First-principles data

* Ba2HfCrO6 (space group I4/mmm): r²SCAN net magnetic moment 0.00 μB/atom
* monoclinic NiOsCl₆ (space group C2): PBE+D3(BJ) net magnetic moment 0.00 μB/atom
* rhombohedral PbRuO₃ (space group R3m): PBE (remark: not the ground state) net magnetic moment 0.36 μB/atom
* rhombohedral CuCo₃ (space group R-3m): AM05 net magnetic moment 1.25 μB/atom
* Fe7CoPdNi5 (space group P4mm): rSCAN net magnetic moment 1.79 μB/atom
* KCrO2 (space group C2/m), +2% biaxial strain in the (100) plane, other dimensions held: PBEsol net magnetic moment 0.00 μB/atom
* orthorhombic Na₂FeO₄ (space group Cmcm), biaxial ε_∥ = -2.4%, (001) plane: PBEsol net magnetic moment 0.29 μB/atom
* CrFeAs2 (space group Pmc21): WC net magnetic moment 0.54 μB/atom
* rhombohedral Ag₃Ni₃CrO₈ (space group R-3m): r²SCAN net magnetic moment 0.33 μB/atom
* GdRu2Pb2 (space group I4/mmm): PBEsol net magnetic moment 1.40 μB/atom
* cubic GeCo (space group Pm-3m), AFM, alternating (111) planes: PBE net magnetic moment 0.00 μB/atom
* SrFe2OS2 (space group Pmmn): SCAN net magnetic moment 1.33 μB/atom